## YAuS2 [P63/mmc]
DFT-HSE06 results
calculated energy band gap: 2.72 eV

## Sc2Mn3Al [C2], (001) surface
DFT-r2SCAN results
surface formation energy: 1.74 J/m^2

## RbSrI3 [Cmcm]
DFT-HSE06 results
calculated energy band gap: 4.84 eV

## SrSn3Te4 [P4/mmm]
r2SCAN+rVV10 results
E_f: -0.69 eV/atom

## K3SbO4 [P2/c]
DFT-r2SCAN results
average volume per atom: 16.2 Å^3/atom

## LiAgAl2Se4 [I-4]
DFT-r2SCAN results
magnetization M: 0.00 μB/atom

## perovskite SrBiO3
HSEsol results
E_f: -1.87 eV/atom

## Pt2HfSi(112) [Cmcm]
DFT-r2SCAN results
WF: 4.68 eV

## ZrTi2O6(113) [P1]
r2SCAN+U results
surface formation energy: 1.20 J/m^2

## BaY2NiO5 [Immm]
r2SCAN+U results
highest magnetic moment on any atom: 1.61 μB
μ0M: 0.00 T
energetic preference for ferromagnetism over the lowest-lying alternative ordering: -57 meV per magnetic atom

## Ca5P8(11-2) [C2/m]
DFT-r2SCAN results
surface formation energy: 0.81 J/m^2

## Hf3SiO8 [I-42m]
evGW0 from r2SCAN results
lowest direct quasiparticle bandgap at the evGW₀ level: 7.43 eV

## ZrTaN3 [Pnma]
DFT-r2SCAN results
calculated energy band gap: 0.00 eV

## Fe2Pt [Fd-3m]
DFT-r2SCAN results
magnetization M: 2.00 μB/atom

## Na3ScBr6 [P-31c]
diffusion Monte Carlo on cohesion (with LDA's fixed nodes) results
DMC cohesive energy: 3.439 eV/atom

## LiFe2I6 [C2/c]
DFT-r2SCAN results
ρ: 3.96 g/cc
decomposition energy (negative if stable): 1 meV atom⁻¹
cohesion energy: 2.64 eV/atom